Simulation summary

- Al4PdCu3Zr4 (P2/m): optB88-vdW (remark: doubtful: it includes the strain energy of another functional's geometry) energy of mixing from ZrCuAl and ZrPdAl in the Imma structure 1.198 meV/atom